tetragonal Hf3Ge2 [P4/mbm] (ε_biax = -2% in the (110) plane) was studied in r2SCAN, where its D(E) averaged from about 0.2 eV below to about 0.2 eV above EF equals 0.598 states/eV per atom, its elastic strain energy equals 12.80 meV per atom and its ⟨σ∥⟩ (tension positive) equals -5.615 GPa.
Within PBE, HfTi3O8 [P2/c] (P2/c order with 25% unlike pairs) (remark: doubtful: it includes the strain energy of another functional's geometry) is found to have a formation enthalpy of -3.16 eV/atom.
PbCuTe2 [P4/mmm] was studied in LDA (remark: doubtful), where its average vF equals 5.361 10⁵ m/s.
Within PBE, monoclinic ordered Si0.5Ge0.25Sn0.25 [Pm] (ε_biax = +4.5% in the (010) plane) is found to have a longest Si bond length in the first coordination shell of 2.764 Å and an out-of-plane strain normal to (010) of -2.054 %.
Within PBEsol, Ni2In2Bi [P3m1] is found to have a D(E) averaged from about 0.2 eV below to about 0.2 eV above EF of 0.508 states/eV per atom.
trigonal LaYO3 [P3m1] (at 2.5 GPa) was studied in PBEsol (remark: without LO-TO splitting), where its ω_max(Γ) equals 500 1/cm.
monoclinic PdNiSi2 [P2_1/m] was studied in r²SCAN+rVV10 (remark: doubtful: the k-mesh, or the interpolation on it, may be too coarse), where its D(E) averaged from about 0.2 eV below to about 0.2 eV above EF equals 0.305 states/eV per atom.
Within HSE06, orthorhombic BaSrRu2O6 [Amm2] (remark: doubtful) is found to have a net magnetization of 0.40 Bohr magnetons per atom.